DFT results

HSE12s predicts that cubic antiperovskite PdCu₃N (remark: doubtful: the k-points may have missed a band edge, or a crossing of bands) has a density of states within about 0.4 eV of the Fermi energy of 0.046 states/eV per atom.
BLYP gives CaPt₇Sb₂P₂ (#139) (remark: doubtful: the average over energy may be far from the value at the Fermi level itself, and can even change the other way) a density of states within about 0.4 eV of the Fermi energy of 0.350 states/eV per atom.
HISS predicts that the (001) facet of NaFeGe₂O₆ (#15) (10.5 Å thin film) (remark: not the ground state) has a conduction band minimum below the vacuum level of 5.34 eV.
MACE-MPA-0 (machine-learned potential) gives La₃Li₃Sb₄ (#220) a formation energy of -0.87 eV atom⁻¹.
DFT-PBEsol gives a Mn substitutional on Fe in FePt₃ (#123) (substituted fraction x = 1/8) a density of states within about 0.4 eV of the Fermi energy of 0.914 states/eV per atom, a spin polarisation near the Fermi level of -6.79 %, a cell spin magnetic moment of 0.127 μ_B and a maximum local spin moment of 3.799 μ_B.
r²SCAN+D3(BJ)-ATM gives a neutral interstitial O atom in Cs₂Pt₃Te₄ (#69) (36-atom simulation cell) a computed widest DOS gap near the Fermi level E_F of 0.728 eV and a computed energy gap between occupied and unoccupied states of 0.728 eV.
DFT-HSE06 predicts that a thin (010)-oriented layer of LaNi₂Zn₅ (about 7 Å thick, orientation given in the ordered crystal's axes, with magnesium in place of the outermost zinc) has a computed band-gap energy of 0.00 eV.
DFT-HSE06 predicts that the (101̄0) facet of Ru₅Rh (#155) (6.7 Å thin film) has a WF of 4.52 eV.